First-principles data

| Formula | Case | Theory | Remark | Result |
|---|---|---|---|---|
| gaseous SiF2(OiPr) | name: difluoro(isopropoxo)silicon | ωB97M-V//ωB97X-D3(BJ) | - | Si 3s character of the added electron's orbital in the geometry-optimised anion 40 %; Si 3p character of the added electron's orbital in the geometry-optimised anion 36 %; F 2p character of the added electron's orbital in the geometry-optimised anion 13 %; root-mean-square orbital radius r_rms of the excess electron (relaxed anion) 1.7 Å |
| gaseous SiF3Cl | name: chlorotrifluorosilane | ωB97M-V//ωB97X-D3(BJ) | - | Si 3s character of the added electron's orbital in the geometry-optimised anion 35 %; Si 3p character of the added electron's orbital in the geometry-optimised anion 23 %; Cl 3p character of the added electron's orbital in the geometry-optimised anion 20 %; F 2p character of the added electron's orbital in the geometry-optimised anion 13 %; fraction of the excess-electron orbital not spanned by the occupied free-atom shells at the anion equilibrium geometry 8 %; root-mean-square orbital radius r_rms of the excess electron (relaxed anion) 1.9 Å |
| gaseous (SiF3)2O | name: hexafluorodisiloxane | ωB97M-V//ωB97X-D3(BJ) | the ion is at best metastable | Si 3s character of the added electron's orbital in the geometry-optimised anion 34 %; Si 3p character of the added electron's orbital in the geometry-optimised anion 28 %; F 2p character of the added electron's orbital in the geometry-optimised anion 14 %; O 2p character of the added electron's orbital in the geometry-optimised anion 12 %; fraction of the excess-electron orbital not spanned by the occupied free-atom shells at the anion equilibrium geometry 10 %; root-mean-square orbital radius r_rms of the excess electron (relaxed anion) 1.7 Å |